Calculated properties

orthorhombic Ta4Ga2N (041) in Pbam
functional: r²SCAN+rVV10
work function: 4.16 eV

trigonal Sr5Nb4O15 in P-3c1
functional: DFT (r2SCAN)
depth of the self-trapped electron's level: 0.96 eV
electron self-trapping energy: 0.28 eV

rhombohedral Zr8O2N3 in R-3m
functional: hybrid DFT (HSE06)
density: 7.00 g/cm³
energy above competing phases: 119 meV/atom

rhombohedral Rh4Ga3Si in R3
functional: DFT (r2SCAN)
density: 9.78 g/cm³
energy above competing phases: 52 meV/atom
cohesive energy: 5.07 eV/atom
states at Fermi level: 0.52 per eV per atom

trigonal Bi4GeS7 in P-3m1, Na(Bi)
functional: the study of a defect in DD-RSH-CAM (in r²SCAN+rVV10's lattice)
defect's donor level by DD-RSH-CAM, below the conduction-band bottom: 0.39 eV
defect's acceptor level by DD-RSH-CAM, above the valence-band top: 0.66 eV
defect's deepest level by DD-RSH-CAM, from the nearer band edge: 0.39 eV

LiNbO3-type ZnTiO3, Y(Ti)
functional: the study of a defect (r²SCAN, against HSE06's band edges, with one trapped carrier's self-interaction removed)
defect's formation energy in mid-gap, under the growth that favours it: 1.07 eV

tetragonal YNiB4 in I4/mmm
functional: r²SCAN+rVV10
bulk modulus: 199 GPa

Tl9HoTe6 in I4/m, (301) surface
functional: r²SCAN+rVV10
surface energy: 0.37 J/m2